InAu2Sb [Pmma]; BEEF-vdW; average DOS within approximately ±0.4 eV of the Fermi level: 0.424 states/eV per atom
HfZrNb2S8 [C2/m], neutral S vacancy (site 4 of 4), 24-atom cell; HSE06+D3(BJ); average DOS within approximately ±0.4 eV of the Fermi level: 0.398 states/eV per atom
Sn6Se3S2 [C2/m, no. 12]; r2SCAN-L; average DOS within approximately ±0.4 eV of the Fermi level: 0.320 states/eV per atom
CuPdF6 [R-3, no. 148], Au incorporated on the Cu sublattice (Au(Cu)), substitution level 1/4; vdW-DF-C09 (remark: doubtful: a missing or small moment may come from starting with too little spin, or none); average DOS within approximately ±0.4 eV of the Fermi level: 0.463 states/eV per atom; spin polarization near the Fermi level: -43.14 %; total magnetic moment per cell: 2.506 μ_B
Ti3Cu2Al [P4/mmm], neutral H interstitial, 24-atom cell; DFT-HSE06; average DOS within approximately ±0.4 eV of the Fermi level: 0.709 states/eV per atom
In4YLa3 [P4/mmm, no. 123], neutral vacancy on the Y sublattice (V(Y)), 32 atoms per supercell; r2SCAN+SOC; average DOS within approximately ±0.4 eV of the Fermi level: 0.734 states/eV per atom
copper germanium telluride [P1, no. 1]; DFT-r2SCAN; average DOS within approximately ±0.4 eV of the Fermi level: 0.258 states/eV per atom
Pt5MgP [P4/mmm, no. 123], Pb incorporated on the Mg sublattice (Pb(Mg)), substitution level 1/4; DFT-PBEsol; average DOS within approximately ±0.4 eV of the Fermi level: 0.324 states/eV per atom